PtSi2 (Pnnm) was studied in HSE06 (remark: doubtful: it includes the strain energy of another functional's geometry), where its E_f equals -0.50 eV per atom. Within GGA-PBEsol, the (010) CdS₃Te₂Zn₄ surface (Imm2) (film 6.1 angstroms in thickness) is found to have a calculated minimum direct band gap of 0.869 eV. Within HISS, the (110) InO₃Ta surface (C2/m) (film 12.5 angstroms in thickness) is found to have an E_vac − E_VBM of 6.09 eV. Within r²SCAN, the (001) HfO₂ surface (Pbcn) (film 10.4 angstroms in thickness) is found to have an E_surf of 1.73 J/m². Within MACE-MPA-0+D3(BJ) (machine-learned potential), GeHf₂O₈Sn (I4̄m2) is found to have an E_f of -2.69 eV per atom. the (100) Mo₅V₄ surface (I4/mmm) (film 9.1 angstroms in thickness) was studied in vdW-DF-cx, where its work function equals 3.37 eV. the (001) Ag₇Au₃ surface (C2/m) (film 14.3 angstroms in thickness) was studied in PET-OMAD-S (machine-learned potential), where its E_surf equals 1.27 J/m². The neutral point defect v_N in AsGaInN (Pmm2) (simulation box of 32 atoms) was studied in r²SCAN, where its density of electronic states g(E) within roughly 0.4 eV on either side of the Fermi level equals 0.179 states/eV per atom. Ca₂Ni (P1̄) was studied in GGA-PBEsol, where its density of electronic states g(E) within roughly 0.4 eV on either side of the Fermi level equals 0.801 states/eV per atom. Within r²SCAN, VCr2Mn3 (P4/mmm) is found to have a length of lattice vector a of 2.815 Å and a unit cell dimension c of 8.438 Å. S substituting for N (site 3 of 3) in Ti2Nb2CN3 (P4mm) (1 in 12) was studied in MACE-MPA-0 (machine-learned potential), where its substitutional energy equals 2.17 eV. The (001) surface of Au3Cu2 (C2/m) (13.4 Å film) was studied in r²SCAN, where its density of electronic states g(E) within roughly 0.2 eV on either side of the Fermi level equals 0.293 states/eV per atom. Within r²SCAN, the neutral point defect Si_Au in AuSiSr (P6₃/mmc) (simulation box of 24 atoms) (remark: doubtful) is found to have a density of electronic states g(E) within roughly 0.4 eV on either side of the Fermi level of 0.385 states/eV per atom. the (110) Ag₄ScTi surface (P4/mmm) (film 9.7 angstroms in thickness) was studied in r²SCAN, where its density of electronic states g(E) within roughly 0.2 eV on either side of the Fermi level equals 0.548 states/eV per atom, its spin polarization around the Fermi energy equals -18.03 % and its max. atomic spin moment m_s equals 1.433 μB. Within r²SCAN, Sr substituting for Ba in Ba2ScPd4Sb3 (C222) (1 in 6) is found to have a length of lattice vector a of 6.547 Å, a b of 6.560 Å, a unit cell dimension c of 11.18 Å, a ⟨d_NN⟩ (dopant site, 16-fold coordination) of 3.571 Å and a relative change in volume per atom of -0.748 %. Within HSE06, In substituting for Zn (site 3 of 7) in MgZn7S7Te (P1) (1 in 14) (remark: doubtful: it includes the strain energy of another functional's geometry) is found to have a substitutional energy of 2.14 eV.